According to optB88-vdW//rev-vdW-DF2, AlCl2F adsorbed on the Al-terminated Al3Ta(110) surface (remark: the same calculation in rev-vdW-DF2 missed its lab check on binding energies) has a harmonic free energy of adsorption at 10 Pa (200 °C) of -1.07 eV, a harmonic free energy of adsorption at 10 Pa (300 °C) of -0.81 eV and a harmonic free energy of adsorption at 10 Pa (400 °C) of -0.55 eV.
According to HSE06 on r²SCAN geometries, an In atom (bonded to 6 O; 3.79 Å from the defect) at an O vacancy holding one H (charge -1; as H on metal; the missing O was bonded to 1 In, 1 Ga and 1 Zn; nearest metals Ga at 1.4 Å, In at 1.8 Å, Zn at 2.2 Å, In at 3.2 Å and Zn at 3.3 Å) in a-In–Ga–Zn–O with cation ratio In:Ga:Zn = 4:2:3 (remark: such values missed their lab check, which had only other elements; a learned potential made the glass; it may ionize in a larger cell; metals trap two of the electrons, and in HSE06 such forms are almost never as stable as charge +1) has a quadrupole coupling C_Q of ¹¹⁵In of 244 MHz.